crystal; case; method; remark; initial-state adsorption energy Ead (negative for binding) [eV]; ΔE_rxn with reactants and products at infinite separation [eV]; energy of the adsorbed products relative to the separated reactants [eV]; desorption energy of the gas-phase product [eV]
hydrogen-terminated silicon (110) with one Si-H bond per top-layer atom; etch step (*Si)(*SiH)2SiH + H2O(g) → (*Si)(*SiH)2Si(OH) + H2(g) (H2O replacing H), 1.25 nm² cell; HSE06-D3(BJ)//r2SCAN+rVV10; not checked against measurements; -0.13; -0.48; -0.54; 0.06